Calculated properties

compound & space group & case & method & remark & result \\
\hline
4H-SiC & - & Si–vacancy complex (Si$_{\mathrm{C}}$–V$_{\mathrm{C}}$), 4H polytype, charge +2, C1 symmetry, local vibrational mode: the highest of 2, in a phonon gap & r2SCAN meta-GGA & its lab check passed, but had no case like this & ²⁸Si→³⁰Si isotope shift of the harmonic frequency for the defect's Si atom -9.9 1/cm \\
diamond cubic Si & #227 & C–Zn complex (C$_{\mathrm{Si}}$–Zn$_{\mathrm{Si}}$), charge -2, C3v symmetry, local vibrational mode: the only one, 2-fold degenerate & r2SCAN meta-GGA & - & change in harmonic wavenumber when the defect's carbon-12 atom is replaced by carbon-13 -21.6 1/cm \\